| Formula | Case | Theory | Remark | Calculated Δ(E$_{C}$ − E$_{V}$) of the pristine host with the same density n of jellium-compensated electrons [eV] | m*$_{e}$,opt of the undoped host at matched carrier density with jellium compensation [m₀] | Drude plasma frequency of the pristine host with the same electron concentration and a uniform compensating background [eV] |
|---|---|---|---|---|---|---|
| oxygen-doped cubic BN (space group F-43m), 3.12% N-site substitution, 2.7×10²¹ cm⁻³ | neutral dopants on a regular lattice, r2SCAN cell of the dopant-free crystal, SOC off | DFT-r2SCAN | the same calculation in HSE06 missed its lab check | -0.023 | 0.441 | 2.88 |